1. Hg₃Ti₆N₅ (No. 194): r²SCAN crystallographic density Dx 9.13 g cm⁻³, energy relative to the most stable decomposition products 53 meV per atom, cohesive energy of the solid 5.22 eV per atom, N(EF) 0.47 per eV per atom
2. Cs2Au2HgBi2 (C2/m): r²SCAN crystallographic density Dx 6.53 g cm⁻³, energy relative to the most stable decomposition products 45 meV per atom, cohesive energy of the solid 2.23 eV per atom
3. AlPO₄ (No. 65): r²SCAN crystallographic density Dx 4.20 g cm⁻³, energy relative to the most stable decomposition products 315 meV per atom, cohesive energy of the solid 5.60 eV per atom; vs experimental value: AlPO4 (phase not stated): density 2.56 g/cm³ (296 K)
4. Sr₄Y₂(Se₂)(P₂Se₆)Se₄ (No. 4): r²SCAN crystallographic density Dx 4.18 g cm⁻³, energy relative to the most stable decomposition products 49 meV per atom, cohesive energy of the solid 4.18 eV per atom
5. La₃GaP₄ (No. 36): r²SCAN+rVV10 crystallographic density Dx 4.90 g cm⁻³, energy relative to the most stable decomposition products 52 meV per atom, cohesive energy of the solid 5.18 eV per atom, N(EF) 0.03 per eV per atom
6. V₂OS₂ (No. 139): r²SCAN+D4 crystallographic density Dx 3.67 g cm⁻³, energy relative to the most stable decomposition products 165 meV per atom, N(EF) 0.48 per eV per atom
7. ordered Hg₀.₂₅Zn₀.₇₅Se (No. 121): r²SCAN+rVV10 crystallographic density Dx 6.19 g cm⁻³, energy relative to the most stable decomposition products 13 meV per atom, cohesive energy of the solid 2.75 eV per atom
8. PdVSe₄ (No. 194): r²SCAN crystallographic density Dx 6.13 g cm⁻³, energy relative to the most stable decomposition products 66 meV per atom, cohesive energy of the solid 3.67 eV per atom, N(EF) 0.28 per eV per atom
9. BaMnCrO₆ (No. 186): r²SCAN+U crystallographic density Dx 4.56 g cm⁻³, energy relative to the most stable decomposition products 331 meV per atom
10. V₇Tc₇Ni₃Al₄B₁₄ (No. 38): r²SCAN crystallographic density Dx 7.07 g cm⁻³, energy relative to the most stable decomposition products 3 meV per atom, cohesive energy of the solid 6.15 eV per atom, N(EF) 0.45 per eV per atom
11. Al₃NbO₆ (No. 2): r²SCAN crystallographic density Dx 4.79 g cm⁻³, energy relative to the most stable decomposition products 105 meV per atom, cohesive energy of the solid 6.45 eV per atom
12. RuV₂O₆ (No. 2): r²SCAN+U crystallographic density Dx 4.69 g cm⁻³, energy relative to the most stable decomposition products 215 meV per atom
13. InAsSe₃ (No. 43): r²SCAN+rVV10 crystallographic density Dx 5.42 g cm⁻³, energy relative to the most stable decomposition products -9 meV per atom, cohesive energy of the solid 3.18 eV per atom
14. RhHgCd (No. 47): r²SCAN+rVV10 crystallographic density Dx 11.18 g cm⁻³, energy relative to the most stable decomposition products -2 meV per atom, cohesive energy of the solid 2.75 eV per atom, N(EF) 0.30 per eV per atom
15. HfNi₃ (No. 194): r²SCAN crystallographic density Dx 11.70 g cm⁻³, energy relative to the most stable decomposition products 11 meV per atom, cohesive energy of the solid 5.57 eV per atom, N(EF) 0.27 per eV per atom
16. Pa₂GeS (No. 166): r²SCAN crystallographic density Dx 10.31 g cm⁻³, energy relative to the most stable decomposition products -6 meV per atom, cohesive energy of the solid 6.06 eV per atom, N(EF) 1.18 per eV per atom